hydroxylated (0001) surface of α-Al2O3 at a bridging OH coverage of 15.3 nm⁻², loss peak (mostly the O-H stretch of OH bonded to two Al; the lower in wavenumber of 2 such) in the infrared difference spectrum (after less before, reacting groups only, field normal to the surface, 20 cm-1 line width) of the step O-H* + SiPh(OMe)3 → O-SiPh(OMe)2* + MeOH, A_cell = 1.4 nm² / r²SCAN+rVV10 (remark: not checked against measurements; the product may have lower forms) / loss of infrared intensity per cell, expressed as that of a single line of equal height: 1.0 km/mol
α-cristobalite SiO2(101) with 4.9 single silanols per nm², loss peak (mostly the O-H stretch of hydrogen-bonded OH bonded to Si; the higher in wavenumber of 2 such) in the infrared difference spectrum (after less before, reacting groups only, field normal to the surface, 20 cm-1 line width) of the step Ge-O-H* + HfCl4 → Ge-O-HfCl3* + HCl (earlier: GeCl4 binds at O-H and loses Cl as HCl, then H2O replaces the grafted group's Cl with OH, releasing HCl (three times)), 1.6 nm² cell / r²SCAN+rVV10 (remark: not checked against measurements; the product may have lower forms) / loss of infrared intensity per cell, expressed as that of a single line of equal height: 160 km/mol